Simulation summary

Task: estimate the r2SCAN meta-GGA result for Fe₂CoNi₅ (Pmmm, no. 47).
Answer: density of states within about 0.4 eV of the Fermi energy 0.478 states/eV per atom, spin polarisation in the vicinity of the Fermi level -47.10 % and largest atomic spin magnetic moment 3.086 μB

Task: estimate the DFT (PBEsol) result for substitutional oxygen on the carbon site in TiMo₃C₂N₂ (P3̄m1, no. 164) (doped with 12.5% oxygen).
Answer: density of states within about 0.4 eV of the Fermi energy 0.368 states/eV per atom

Q: What does rev-vdW-DF2 give for CuSn3O4 (P4mm)?
A: The density of states within about 0.4 eV of the Fermi energy is 0.216 states/eV per atom.

Q: What does DFT (PBEsol) give for a neutral selenium vacancy (site 1 of 3) in a sheet of PdNb₂S₃Se₃ (supercell size: 27 atoms)?
A: The density of states within about 0.4 eV of the Fermi energy is 0.325 states/eV per atom.

Q: What does r2SCAN meta-GGA give for a neutral arsenic vacancy in rock salt scandium monoarsenide (supercell size: 32 atoms)?
A: The density of states within about 0.4 eV of the Fermi energy is 0.215 states/eV per atom.

Task: estimate the vdW-DF-cx result for divanadium hydride (I4₁/amd, no. 141).
Answer: density of states within about 0.4 eV of the Fermi energy 0.668 states/eV per atom

Task: estimate the DFT (PBE) result for substitutional carbon on the nitrogen site (next to 3 Hf and 3 Ti) in ordered Hf₀.₄Ti₀.₆N (R3̄m, no. 166) (doped with 6.67% carbon).
Answer: density of states within about 0.4 eV of the Fermi energy 0.372 states/eV per atom

Task: estimate the DFT (PBE) result for substitutional carbon on the nitrogen site in GaAlNAs (Pmm2, no. 25) (doped with 12.5% carbon).
Answer: density of states within about 0.4 eV of the Fermi energy 0.176 states/eV per atom

Q: What does DFT (PBEsol) give for PtNi₇ (C2/m, no. 12)?
A: The density of states within about 0.4 eV of the Fermi energy is 1.495 states/eV per atom, the spin polarisation in the vicinity of the Fermi level is -60.01 % and the largest atomic spin magnetic moment is 0.733 μB.

Q: What does DFT (PBE) give for substitutional hafnium on the titanium site in Ti₂CN (P3̄m1, no. 164) (doped with 12.5% hafnium)?
A: The density of states within about 0.4 eV of the Fermi energy is 0.399 states/eV per atom.

Q: What does DFT-LDA give for Nb₂W₂S₅Te₃ (Cm, no. 8) (remark: doubtful)?
A: The density of states within about 0.4 eV of the Fermi energy is 0.471 states/eV per atom.

Task: estimate the DFT (PBE) result for a neutral germanium vacancy in GST-124 (R3̄m, no. 166) (supercell size: 28 atoms).
Answer: density of states within about 0.4 eV of the Fermi energy 0.458 states/eV per atom